Al/Ir-terminated IrAl(110) with adsorbed AlH(CH₃)₂ was studied in detailed balance with unit sticking on rev-vdW-DF2 (remark: this method missed its lab check on binding energies; a bond is so stretched that an adsorbate may be little more than its pieces), where its log10 of the desorption rate constant in s⁻¹ (200 °C) equals -12.7, its log10 of the desorption rate constant in s⁻¹ (300 °C) equals -7.6 and its log10 of the desorption rate constant in s⁻¹ (400 °C) equals -4.0.

Within transition-state theory on rev-vdW-DF2 on r²SCAN+rVV10 geometries, one HCl molecule in methylated silica glass (SiCOH) with equal numbers of methyl groups and Si atoms (simulation cell Si₂₂C₂₂O₃₃H₆₆) (remark: not checked against measurements; the glass is a bond-switching model; uncertain by an order of magnitude or more; a real film may be far more permeable; in some cells a lower path may be missing, or the top is approximate, as no saddle converged, or one of the path's saddles is unconfirmed, so the barrier may be too low) is found to have a log10 of the permeability in mol/(m s Pa) (dilute gas, 200 °C, median over 5 cells) of -16.3 and a log10 of the permeability in mol/(m s Pa) (dilute gas, 400 °C, median over 5 cells) of -15.9.

Within HSE06 on r²SCAN+rVV10 geometries, a vacuum-separated HfO₂ (101) slab containing 8 cation planes and constructed from the non-centrosymmetric orthorhombic structure (space group Pca2_1) (polar c axis, bare surfaces) (remark: not checked against measurements) is found to have an energy of the crystal that it was cut from relative to the bulk monoclinic (P21/c) phase of 72.4 meV per cation.

the gas-phase reaction Zn(SiH3)Cl → ZnCl + SiH3 was studied in r²SCAN-D4//PBE0-D3(BJ), where its bond dissociation enthalpy at 298 K equals 285.7 kJ/mol.

the dipolar dissociation (DD) channel e⁻ + MoO₂Cl(OH) → O⁻ + [MoOCl(OH)]⁺ + e⁻ (gas phase) was studied in CCSD(T)//ωB97X-D3(BJ) (remark: not checked against measurements; some of this molecule's thresholds have a large triples correction), where its thermochemical threshold energy at 0 K equals 13.58 eV.

polar Pca2₁ orthorhombic ZrO₂ ((101) film, +3% biaxial strain, single domain, axis 1 = long axis, axis 3 ∥ P (fluorite reference)) was studied in DFT-r2SCAN (remark: not checked against measurements; functionals disagree widely), where its piezoelectric constant e33 equals -3.70 C/m².

Within r²SCAN-D4//ωB97X-D3(BJ), vapor-phase HfCl₃(NiPr₂) splitting into neutral HfCl₃ and NiPr₂ fragments (remark: not checked against measurements) is found to have a bond dissociation energy at 0 K of 4.10 eV.

Within rev-vdW-DF2, Rh(CH3C(O)CHC(CH2)O)(acac)2 adsorbed on Rh(211) (acac: acetylacetonate) is found to have a net Bader charge on the adsorbate of -0.97 e, a work function change on adsorption (one adsorbate per 1.78 nm²) of -0.82 eV and a highest harmonic wavenumber of the adsorbate of 3091 cm-1.

pseudomorphic Rh on Ag(111) (3 monolayers) was studied in r²SCAN+rVV10, where its work function equals 4.79 eV, its shortest distance from the first layer to substrate Ag equals 2.82 Å, its Bader charge per atom of the first layer equals -0.06 e, its magnitude of the top layer's Hirshfeld spin moment per atom equals 1.35 μB and its top layer's d-band centre relative to the Fermi level equals -1.62 eV.

A Ga atom (neighbours O at 1.89, 1.89, 1.90, 1.95 and 2.14 Å; nearest metal Ga at 2.87 Å; 4.27 Å from the defect) at an O vacancy holding one H (charge 0; as H on metal; the missing O was bonded to 3 Ga; nearest metals Ga at 1.6 Å, Ga at 1.8 Å, Ga at 2.0 Å, Ga at 3.2 Å and Ga at 3.4 Å) in amorphous Ga2O3 was studied in HSE06 on r²SCAN geometries (remark: a learned potential made the glass; this form is never the stable one in HSE06), where its net s spin on the atom (in its PAW sphere) equals 0.004 electrons, its net p spin on the atom (in its PAW sphere) equals 0.004 electrons and its net d spin on the atom (in its PAW sphere) equals 0.001 electrons.

the gas-phase dissociative electron attachment e⁻ + AlH2(OEt) → AlH(OEt)⁻ + H was studied in PBE0-D3(BJ)//ωB97X-D3(BJ) (remark: not checked against measurements), where its thermochemical threshold energy at 0 K equals 2.30 eV.

Within ωB97M-V//ωB97X-D3(BJ), the loss of F⁻ from FCO on gas-phase electron attachment to leave neutral CO (remark: not checked against measurements) is found to have a thermochemical threshold energy at 0 K of -1.87 eV.

the gas-phase reaction VH4 + NH3 → VH3(NH2) + H2 was studied in transition-state theory on CCSD(T)//PBE0-D3(BJ) (remark: not checked against measurements; a large T1 diagnostic; the reactants first form a complex; the barrier from the reactants' complex may be much higher; at the collision or kT/h limit), where its log10 of the rate per molecule in s⁻¹ under 100 Pa of the co-reactant (300 °C) equals 7.0 and its log10 of the rate per molecule in s⁻¹ under 100 Pa of the co-reactant (400 °C) equals 6.9.

Within harmonic transition-state theory on optB88-vdW//rev-vdW-DF2, CN* decomposition to C* and N* over carbon-covered Ir(111) (3.9 C adatoms per nm²) (slab cell with a surface area of 1.03 nm²) (remark: the same calculation in rev-vdW-DF2 missed its lab check on clean surfaces' barriers; the barrier may be too high, as the path starts above the reactants' lowest state; the layer rearranges into a higher form than its reference, and a lower one may exist; the search may have missed a lower arrangement of the layer) is found to have a log10 of the forward rate constant in s⁻¹ (200 °C) of -13.0, a log10 of the forward rate constant in s⁻¹ (300 °C) of -8.6, a log10 of the forward rate constant in s⁻¹ (400 °C) of -5.6 and a log10 of the backward rate constant in s⁻¹ (300 °C, per site at unit coverages) of -1.5.

Within rev-vdW-DF2//r²SCAN+rVV10, the reaction MoO2Cl2 → MoO2Cl* + Cl* at a full inhibitor layer of pyridine (bound by pyridine → C5H4N* + H*; 3.8 per nm²), less one molecule per cell, on bare TiSi₂(001) in the C54 phase (in-plane cell area 1.57 nm²) (remark: not checked against measurements; other bonds change too; the slab has a lower form) is found to have a reaction energy (from the separated reactants to the adsorbed products) of -4.51 eV.

the reaction Ru(dmbd)(CO)* → Ru(dmbd)* + CO* on Ru(0001) (dmbd: 2,3-dimethylbutadiene) was studied in rev-vdW-DF2, where its Ru-C distance in the transition state (breaking bond) equals 2.79 Å, its magnitude of the transition state's imaginary frequency (rigid slab) equals 28 cm-1, its net Bader charge on the adsorbate in the transition state equals -0.11 e and its zero-point correction to the forward barrier equals 0.07 eV.